r²SCAN + transition-state theory predicts that H at an interstitial site in a-InGaZnO<sub>4</sub> (independent structural model 5 with 168 atoms) (remark: a learned potential made the glass; the activation energy is too high, to judge by measurements) has a log10 of the defect's diffusivity in cm²/s (charge +1, at 100 °C) of -16.9, a log10 of the defect's diffusivity in cm²/s (charge +1, at 200 °C) of -13.7 and a log10 of the defect's diffusivity in cm²/s (charge +1, at 300 °C) of -11.6.
HSE06 (relaxed in HSE06) + transition-state theory with r²SCAN prefactors gives an O vacancy in amorphous Ga-Zn oxide (Ga:Zn = 5:1) (174-atom sample no. 1) (remark: a learned potential made the glass; not checked against measurements; corrected for the glass's own relaxation; a lower path may be missing) a log10 of the defect's diffusivity in cm²/s (at 100 °C, Fermi level at the conduction band minimum, with trapping at charge 0) of -34.4.
r²SCAN + transition-state theory gives H interstitial in amorphous In-Ga-Zn-O (In:Ga:Zn = 1:3:6) (independent structural model 4 with 154 atoms) (remark: a learned potential made the glass; the activation energy is too high, to judge by measurements) a log10 of the defect's diffusivity in cm²/s (charge +1, at 100 °C) of -13.8.
DD-PBE0 + transition-state theory with r²SCAN prefactors gives hydrogen interstitial (H_i) in amorphous In-Ti oxide with In:Ti = 5:1 (average of all samples) (remark: a learned potential made the glass; the activation energy is too high, to judge by measurements on In-Ga-Zn oxides) a log10 of the defect's diffusivity in cm²/s (at 100 °C, Fermi level at the conduction band minimum, with trapping at charge -1) of -18.4, a log10 of the defect's diffusivity in cm²/s (at 200 °C, Fermi level at the conduction band minimum, with trapping at charge -1) of -14.8, a log10 of the defect's diffusivity in cm²/s (at 300 °C, Fermi level at the conduction band minimum, with trapping at charge -1) of -12.4 and a log10 of the defect's diffusivity in cm²/s (at 400 °C, Fermi level at the conduction band minimum, with trapping at charge -1) of -10.7.
HSE06 (relaxed in HSE06) + transition-state theory with r²SCAN prefactors gives H interstitial in amorphous In-Ga-Zn-O (In:Ga:Zn = 5:1:6) (average of all samples) (remark: a learned potential made the glass; the activation energy is too high, to judge by measurements) a log10 of the defect's diffusivity in cm²/s (charge +1, at 100 °C) of -15.5.
DD-PBE0 + transition-state theory with r²SCAN prefactors predicts that interstitial H in amorphous In-W oxide (In:W = 14:1) (mean over samples) (remark: a learned potential made the glass; the activation energy is too high, to judge by measurements on In-Ga-Zn oxides) has a log10 of the defect's diffusivity in cm²/s (charge +1, at 100 °C) of -18.3, a log10 of the defect's diffusivity in cm²/s (charge +1, at 200 °C) of -14.8, a log10 of the defect's diffusivity in cm²/s (charge +1, at 300 °C) of -12.5 and a log10 of the defect's diffusivity in cm²/s (charge +1, at 400 °C) of -10.9.
HISS + transition-state theory with r²SCAN prefactors gives an O vacancy in amorphous In-Ga-Zn oxide (In:Ga:Zn = 2:3:1) (174-atom sample no. 4) (remark: a learned potential made the glass; not checked against measurements; corrected for the glass's own relaxation) a log10 of the defect's diffusivity in cm²/s (at 100 °C, Fermi level at the conduction band minimum, with trapping at charge 0) of -22.6, a log10 of the defect's diffusivity in cm²/s (at 200 °C, Fermi level at the conduction band minimum, with trapping at charge 0) of -17.9, a log10 of the defect's diffusivity in cm²/s (at 300 °C, Fermi level at the conduction band minimum, with trapping at charge 0) of -14.9 and a log10 of the defect's diffusivity in cm²/s (at 400 °C, Fermi level at the conduction band minimum, with trapping at charge 0) of -12.7.
HSE06 + transition-state theory with r²SCAN prefactors predicts that hydrogen interstitial (H_i) in amorphous In-Ga oxide with In:Ga = 1:1 (independent structural model 4 with 180 atoms) (remark: a learned potential made the glass; the activation energy is too high, to judge by measurements) has a log10 of the defect's diffusivity in cm²/s (at 100 °C, Fermi level at the conduction band minimum, with trapping at charge -1) of -18.0 and a log10 of the defect's diffusivity in cm²/s (at 200 °C, Fermi level at the conduction band minimum, with trapping at charge -1) of -14.4.